Compound	Symmetry	Theory	Result
Cs2NpO2F4	C2/m	r²SCAN+U	calculated energy band gap 2.5 eV
Mn3SiN	Cmcm	r2SCAN	avg. Bader charge (Mn) 0.75 e; avg. Bader charge (Si) -0.71 e; avg. Bader charge (N) -1.55 e